Computed values

| Formula | Case | Theory | Remark | Segregation energy from a substitutional site in bulk Ag (negative if bound) [eV] |
|---|---|---|---|---|
| nickel impurity at the CSL Σ5 (310)[001] symmetric tilt boundary in fcc silver | solute swapped for an Ag atom 3.1 Å from the plane of the boundary, one per 1.07 nm² of boundary area | r2SCAN meta-GGA | this method missed its lab check | 0.03 |